## Al(N(CH3)2)F adsorbed on Al/Ru-terminated RuAl(110)
rev-vdW-DF2 results
d<sub>min</sub>(Al–Ru), adsorbate Al to surface Ru: 2.41 Å
minimum Al(ads)-Al(surf) bond distance: 2.97 Å
d<sub>min</sub>(N–Ru), adsorbate N to surface Ru: 2.22 Å
r(Al–N) within the adsorbate: 1.91 Å
r(C–N) within the adsorbate: 1.48 Å
r(Al–F) within the adsorbate: 1.68 Å